Calculated properties

Sr2Si(001) on PrSF(001) by r2SCAN+rVV10 with HSE06 band edges (remark: 4f levels left out) -> band offset VBM(Sr2Si) − VBM(PrSF) 2.40 eV, band offset CBM(Sr2Si) − CBM(PrSF) 1.11 eV
amorphous SiO2/HfO2 with an oxide layer of 50% Na and 50% W by DFT (r2SCAN) (remark: a learned potential made the glass) -> gate threshold voltage shift -0.954 V, change in thickness on adding the layer 3.00 angstrom, E_form per cation w.r.t. crystalline oxide -0.891 eV
Cs2PtCl6(100) on Ca4Sb2O(001) by r2SCAN+rVV10 with HSE06 band edges -> band offset VBM(Cs2PtCl6) − VBM(Ca4Sb2O) -2.79 eV, band offset CBM(Cs2PtCl6) − CBM(Ca4Sb2O) -1.00 eV
NaBr(100) on GaP(110) by r2SCAN+rVV10 with HSE06 band edges -> band offset VBM(NaBr) − VBM(GaP) -1.76 eV, band offset CBM(NaBr) − CBM(GaP) 1.37 eV
Fm-3m Ag(111) on C2/c BiO2(100) by r2SCAN+rVV10 (remark: this method failed a lab check: work of separation) -> interfacial work of separation 0.461 J m⁻²
Mn2LaSi2 (space group I4/mmm, no. 139), double counting: fixed, kelvin: 600 by r2SCAN+DMFT at 600 K with a fixed double counting -> DMFT magnetic-ion character of the band-edge states (lesser of the two edge values, 0 if there is no gap or a broad band defines it) 0.00 %
junction between AlAsP (P fraction 0.8125) and GaP grown on AlAs0.1875P0.8125(001) by HSE06 with spin–orbit coupling -> band offset CBM(GaP) − CBM(AlAs0.1875P0.8125) 0.415 eV, band offset VBM(AlAs0.1875P0.8125) − VBM(GaP) -0.521 eV, calculated energy gap of AlAs0.1875P0.8125 2.15 eV, calculated energy gap of GaP 2.04 eV
AuZn(110) on a Nb(110) substrate by r2SCAN+rVV10 -> interfacial work of separation 3.71 J m⁻², minimum interfacial distance 2.71 angstrom, contact potential Vc 0.254 eV
junction between AlGaN (Al fraction 0.25) and AlGaN (Al fraction 0.125) grown on Al0.25Ga0.75N(10−10) by HSE06 with spin–orbit coupling (remark: this method failed a lab check: barrier for holes) -> band offset VBM(Al0.25Ga0.75N) − VBM(Al0.125Ga0.875N) -0.107 eV
Im-3m Ra(110) on Pm-3m BaSnO3(110) by r2SCAN+rVV10 (remark: this method failed a lab check: work of separation) -> interfacial work of separation 2.11 J m⁻²
IrSi(010) on a Ba4Ta2O9(0001) substrate by r2SCAN+rVV10 (remark: this method failed a lab check: work of separation) -> interfacial work of separation 0.318 J m⁻²
1L-PtS2/1L-PtTe2 by HSE06 with r2SCAN's spin-orbit shift -> calculated energy gap of PtTe2 0.646 eV, calculated energy gap of PtS2 2.62 eV
LaCuOS(001) on K2Te(110), lattice match 2 by r2SCAN+rVV10 with HSE06 band edges -> band offset VBM(LaCuOS) − VBM(K2Te) 0.681 eV, band offset CBM(LaCuOS) − CBM(K2Te) 0.756 eV
chalcopyrite ZnGeP2 by DFT (r2SCAN) -> misfit strain for the best symmetry-preserving match to Si(001) 0.0 %, minimum coincidence cell area A_min on Si(001) (misfit ≤ 2%) 30 Å², epitaxial strain on Si(001) (best simple symmetry-preserving lattice match) 0.05 %, ε_misfit on Si(001) (best simple lattice match) 0.0 %
1L-WSTe/1L-Mo0.25W0.75Se2 by r2SCAN+rVV10 -> binding energy per unit area 18.3 meV/Å^2, interlayer distance 3.75 angstrom, interface dipole Δ -0.112 eV
Hf3Te2(001) on a PrNbO4(110) substrate by r2SCAN+rVV10 (remark: this method failed a lab check: work of separation) -> interfacial work of separation 0.396 J m⁻²
LaGa2(10-12) on an AlGaAs2(100) [zincblende (110)] substrate by r2SCAN+rVV10 -> minimum interfacial distance 2.44 angstrom, interface dipole Δ -2.13 eV
Ba/InP(110) interface by DFT (r2SCAN) -> interface energy -2.27 J m⁻²
HfO2–Ta3Lu interface by DFT (r2SCAN) (remark: a learned potential made the glass) -> vacuum work function of the electrode cleaved from the insulator 3.27 eV, work of adhesion Wad for rigid separation 3.75 J m⁻²
Fm-3m TiN(100) on Fm-3m ScN(100) by r2SCAN+rVV10 -> minimum interfacial distance 1.95 angstrom, interface dipole Δ -0.286 eV
Fm-3m ZrN(100) on R-3c IrF3(01-12) by r2SCAN+rVV10 with HSE06 band edges (remark: this method failed a lab check: a barrier's change between two metals on one substrate) -> n-type SBH 2.22 eV, p-type SBH 1.01 eV
ScAs(100) on a ScSe(100) substrate by r2SCAN+rVV10 -> interfacial work of separation 1.71 J m⁻², minimum interfacial distance 2.68 angstrom, contact potential Vc 1.33 eV
ErSi/AlAs(001) interface by DFT (r2SCAN) -> interface energy -0.340 J m⁻²
HfH2(112) on a TiNb3O6(11-20) substrate by r2SCAN+rVV10 -> minimum interfacial distance 2.00 angstrom, interface dipole Δ -1.31 eV
YH2(111) contact on PtS2(0001) by r2SCAN+rVV10 with HSE06 band edges (remark: this method failed a lab check: a barrier's change between two metals on one substrate) -> n-type SBH 0.541 eV, p-type SBH 0.659 eV
Fm-3m NbN(100) on Fm-3m Li2O(111) by r2SCAN+rVV10 -> minimum interfacial distance 2.02 angstrom, interface dipole Δ 1.57 eV
Cu2O(111) on a ScAl3C3(0001) substrate by r2SCAN+rVV10 -> interfacial work of separation 2.89 J m⁻², minimum interfacial distance 1.98 angstrom, interface dipole Δ 2.80 eV
P63/mmc Tm(10-10) on C2/c PrNbO4(010) by r2SCAN+rVV10 with HSE06 band edges (remark: this method failed a lab check: a barrier's change between two metals on one substrate; 4f levels left out) -> n-type SBH 0.391 eV, p-type SBH 4.85 eV
β-Al0.25In0.5Ga1.25O3/β-Al0.25Ga1.75O3 on β-In0.25Ga1.75O3(010) by a dielectric-dependent hybrid with spin–orbit coupling -> band offset CBM(β-Al0.25Ga1.75O3) − CBM(β-Al0.25In0.5Ga1.25O3) 0.422 eV, calculated energy gap of β-Al0.25In0.5Ga1.25O3 4.57 eV, calculated energy gap of β-Al0.25Ga1.75O3 5.05 eV
NiSi(001) on a Bi2GeO5(110) substrate by r2SCAN+rVV10 -> minimum interfacial distance 1.66 angstrom, interface dipole Δ 1.45 eV
Pd(111)/Y2SiO5(−111) interface by r2SCAN+rVV10 (remark: this method failed a lab check: a work of adhesion's change between two substrates) -> interfacial work of separation 1.20 J m⁻², effective work of adhesion min(W_sep, 2γ_metal) 1.20 J m⁻², contact angle 112 °
LaBi(100) on a Ga3PO7(11-20) substrate by r2SCAN+rVV10 -> minimum interfacial distance 2.28 angstrom